{"compound": "amorphous SiO2 with 4.1 OH/nm²", "system": "band of the C-H stretch of CH3 bonded to N (the higher in wavenumber of 2 such; 3 modes per cell) at the reacting site after the step O-H* + SiMe2(NMe2)2 → O-SiMe(NMe2)2* + CH4, supercell cross-section 1.5 nm²", "method": "r²SCAN+rVV10", "remark": "one small patch, and a learned potential made the glass; the product may have lower forms", "mean length of the stretching bonds [Å]": 1.095, "Cartesian force constant between the bond's two atoms (along the bond) [eV/Å²]": 29.2}
{"compound": "Cl-covered Si(001)-2×1", "system": "band of the antisymmetric Si-Cl stretch of Cl bonded to Si (2 modes per cell) at the reacting site after the step SiCl2(g) + Cl* → SiCl3* (at a surface Si atom), 2.4 nm² cell", "method": "r²SCAN+rVV10", "remark": "the product may have lower forms", "mean length of the stretching bonds [Å]": 2.032, "Cartesian force constant between the bond's two atoms (along the bond) [eV/Å²]": 15.6}